Simulation summary

| Compound | Space group | Case | Theory | Minimum surface energy among (100) terminations at the Sc-rich end of the chemical potential range [J/m²] | Work function Φ of the lowest-energy (100) surface termination at the Sc-rich limit [eV] |
|---|---|---|---|---|---|
| Sc2Au | Pnma | face: (1 0 0), rich: Sc | r2SCAN | 1.30 | 2.82 |